## Ga7P4Sb3 (space group #8), ordered Cm structure with 33% unlike-atom pairs
PBE+D4 results
remark: doubtful: it includes the strain energy of another functional's geometry
E_rel (reference: Cm ordering, 52% unlike pairs): 2.282 meV per atom